DFT results

AlSb (F-43m) with O on 1.56% of the Sb sites (2.7×10²⁰ cm⁻³) (periodic array of neutral dopants, at the undoped r2SCAN+rVV10 lattice, site symmetry 3m, no spin-orbit coupling) was studied in LAK on r2SCAN geometries (remark: not checked against measurements), where its computed mean energy of the minority-spin impurity band in the gap (above the valence band edge) equals 1.13 eV, its computed bottom of the minority-spin impurity band in the gap (above the valence band edge) equals 0.77 eV, its computed top of the minority-spin impurity band in the gap (above the valence band edge) equals 1.28 eV, its filling of the minority-spin impurity band in the gap equals 0.0 %, its share on O of the minority-spin impurity band in the gap equals 8 % and its share on O's neighbors of the minority-spin impurity band in the gap equals 24 %. 4H-SiC (P63mc) doped with manganese to 3.0×10²¹ cm⁻³ (6.25% of the silicon sites) (neutral dopant in a periodic supercell, quasi-cubic site with 4 C neighbors, undoped r2SCAN lattice parameters, 3m site symmetry, without SOC) was studied in r2SCAN (remark: not checked against measurements; another form is close in energy, and other methods may prefer it), where its computed mean energy of the minority-spin impurity band in the gap (above the valence band edge) equals 2.65 eV, its computed bottom of the minority-spin impurity band in the gap (above the valence band edge) equals 2.40 eV, its computed top of the minority-spin impurity band in the gap (above the valence band edge) equals 2.76 eV, its filling of the minority-spin impurity band in the gap equals 0.0 %, its share on Mn of the minority-spin impurity band in the gap equals 79 % and its share on Mn's neighbors of the minority-spin impurity band in the gap equals 4 %. Within LAK on r2SCAN geometries, Sn-substituted AlN (P63mc, Al-site dopant fraction 1.39%, dopant density 6.7×10²⁰ cm⁻³) (without spin-orbit coupling, periodic arrangement of neutral dopant atoms, undoped bulk r2SCAN cell dimensions) (remark: not checked against measurements) is found to have a computed mean energy of the minority-spin impurity band in the gap (above the valence band edge) of 4.97 eV, a computed bottom of the minority-spin impurity band in the gap (above the valence band edge) of 4.79 eV, a computed top of the minority-spin impurity band in the gap (above the valence band edge) of 5.03 eV, a filling of the minority-spin impurity band in the gap of 0.0 %, a share on Sn of the minority-spin impurity band in the gap of 32 % and a share on Sn's neighbors of the minority-spin impurity band in the gap of 48 %. Within TASK on r2SCAN geometries, GaP (F-43m) with C on 6.25% of the Ga sites (1.5×10²¹ cm⁻³) (periodic array of neutral dopants, at the undoped r2SCAN lattice, no spin-orbit coupling) (remark: not checked against measurements) is found to have a computed mean energy of the minority-spin impurity band in the gap (above the valence band edge) of 1.87 eV, a computed bottom of the minority-spin impurity band in the gap (above the valence band edge) of 1.36 eV, a computed top of the minority-spin impurity band in the gap (above the valence band edge) of 2.02 eV, a filling of the minority-spin impurity band in the gap of 16 %, a share on C of the minority-spin impurity band in the gap of 20 % and a share on C's neighbors of the minority-spin impurity band in the gap of 36 %.